Simulation summary

hexagonal Lu2CN2O2 (P6_3/mmc) by HSE06 → effective mass of electrons 0.61 m_0